Simulation summary

We ran r2SCAN meta-GGA on trigonal Ni2 Pd1 Sn2 [P3m1, #156] (+0.5% biaxial strain parallel to (0001)) and found that its atomic volume is 16.4 Å³/atom. We ran r2SCAN meta-GGA on tetragonal ordered Sc0.5Ga0.25Al0.25N [I-4, #82] (+3% uniaxial deformation along [110]) and found that its c-axis lattice parameter is 8.901 Å, its mass per unit volume is 3.986 g/cm^3, its mean distance to the closest neighbouring atom is 1.964 Å, its smallest first-neighbour distance of gallium is 1.975 Å, its longest Ga bond length in the first coordination shell is 1.980 Å and its mean lateral strain ε_lat is -1.246 %. We ran MACE-MPA-0 (machine-learned potential) on tetragonal Fe5 Ir1 [P4/mmm, #123] and found that its bulk modulus B is 202 GPa. We ran DD-RSH-CAM on C4H12Br4FeN [F-43m] and found that its highest spin moment of any atom is 4.315 Bohr magnetons. When monoclinic Ta1 Te6 Zr2 [C2/m, #12] (+3% shear deformation between [100] and [010]) is calculated with r2SCAN+D3(BJ), the mean distance to the closest neighbouring atom is 2.841 Å, the smallest first-neighbour distance of zirconium is 2.871 Å and the longest Zr bond length in the first coordination shell is 2.897 Å. When trigonal C5 Mo1 Si2 Ti2 [P3m1, #156] (P3m1 chemical order, 25% hetero-pairs) is calculated with r2SCAN meta-GGA, the atomic volume is 12.0 Å³/atom. We ran r2SCAN meta-GGA on monoclinic Al4 As3 Ga2 P3 [Pm, #6] (-1.5% biaxial strain parallel to (001)) and found that its directionally averaged hole effective mass (harmonic mean) is 0.270 m0, its strain energy per atom is 5.816 meV per atom and its mean in-plane stress (negative in compression) is -2.934 GPa. We ran PBEsol+SOC on Fe2IrAl3 [P4/mmm] and found that its calculated band-gap energy is 0.00 eV. We ran DFT (PBEsol) on cubic Ni4 Sc1 Zn1 [F-43m, #216] and found that its bulk modulus B is 172 GPa. We ran DFT (PBEsol) on rhombohedral Al1 C3 Ti5 V1 [R3m, #160] (+0.5% uniaxial deformation along [0001]) and found that its lattice parameter a is 3.001 Å, its c-axis lattice parameter is 48.66 Å, its mass per unit volume is 4.636 g/cm^3, its mean distance to the closest neighbouring atom is 2.234 Å, its smallest first-neighbour distance of titanium is 2.046 Å and its longest Ti bond length in the first coordination shell is 2.167 Å. When tetragonal Fe1 Ir2 Rh1 [I-4m2, #119] is calculated with SevenNet-l3i5 (machine-learned potential), the bulk modulus B is 263 GPa. When monoclinic tetrafluorogermane (GeF4) [C2/c, #15] is calculated with HSE06+D3, the calculated Eg (direct) is 8.342 eV. When orthorhombic F5 In1 Mg1 [Immm, #71] is calculated with HSE06 hybrid DFT, the calculated Eg (direct) is 6.530 eV and the median ħω of optical transitions is 16.12 eV. When trigonal Cs1 Fe1 Mn1 O6 [P-31m, #162] is calculated with PET-OMat-S (machine-learned potential) (remark: not the ground state), the atomic volume is 16.3 Å³/atom. We ran r2SCAN meta-GGA on PuO [R-3m] and found that its net magnetic moment μ is 0.00 μB per atom. We ran r2SCAN+SOC on MnNi6Ga [P-6m2] and found that its density of states within about 0.2 eV of the Fermi energy is 0.765 states/eV per atom, its highest spin moment of any atom is 3.680 Bohr magnetons and its max. abs. orbital moment on a single atom is 0.028 Bohr magnetons.